Calculated properties

formula	symmetry	method	result
beta-MgMoO4	C2/m	r2SCAN	electron mass (along b) 3.8 m_e; electron mass (at 35° from c) 3.8 m_e; electron mass (at 35° from the normal to the bc plane) 9.3 m_e
rubidium sodium indium arsenide Rb₂NaInAs₂	#72	r2SCAN+rVV10	electron mass (along c) 0.15 m_e; electron mass (along a) 0.16 m_e; electron mass (along b) 0.17 m_e
BaCa2O3	P-3m1	r2SCAN	electron mass (in the ab plane) 0.51 m_e; electron mass (along c) 1.0 m_e
silver palladium indium fluoride AgPdInF₆	#102	r2SCAN	electron mass (in the ab plane) 32 m_e; electron mass (along c) 19 m_e
rubidium chromium selenide Rb₂CrSe₂	#72	r2SCAN+rVV10	electron mass (along c) 4.4 m_e; electron mass (along a) 16 m_e
Li2BaHfS4	I-42m	r2SCAN	electron mass (in the ab plane) 1.0 m_e; electron mass (along c) 0.76 m_e
mercury aluminum bromide HgAlBr₄	#2	r2SCAN+rVV10	electron mass (at 5° from [01−1]) 0.52 m_e; electron mass (at 21° from [1−10]) 1.9 m_e; electron mass (at 21° from a) 3.5 m_e
lithium copper platinum oxide Li₂CuPtO₄	#10	r2SCAN	electron mass (along b) 4.9 m_e; electron mass (at 9° from c) 7.2 m_e; electron mass (at 9° from the normal to the bc plane) 25 m_e
C₁₈H₁₇N₃S₂	#4	r2SCAN+rVV10	electron mass (at 3° from c) 4.7 m_e; electron mass (along b) 12 m_e
InLaPo₂	#38	r2SCAN+rVV10	electron mass (along a) 0.098 m_e; electron mass (along b) 0.23 m_e; electron mass (along c) 1.6 m_e
copper zirconium sulfide Cu₄Zr₇S₁₆	#160	r2SCAN	electron mass (in the ab plane) 0.45 m_e; electron mass (along c) 0.34 m_e
Cs2CdBr3Cl	Immm	r2SCAN+rVV10	electron mass (along b) 0.38 m_e; electron mass (along a) 0.43 m_e; electron mass (along c) 0.75 m_e
K₃H₃F₂S₂O₈	#5	r2SCAN	electron mass (at 15° from c) 0.57 m_e; electron mass (across that direction) 0.55 m_e
silver ruthenium fluoride AgRuF₅	#15	r2SCAN	electron mass (along c) 15 m_e
Zr₂I₅Cl	#38	r2SCAN+rVV10	electron mass (along b) 0.63 m_e; electron mass (along c) 1.4 m_e; electron mass (along a) 3.2 m_e
Zn₂SiO₅	#44	r2SCAN	electron mass (along b) 0.50 m_e; electron mass (along a) 0.53 m_e; electron mass (along c) 0.57 m_e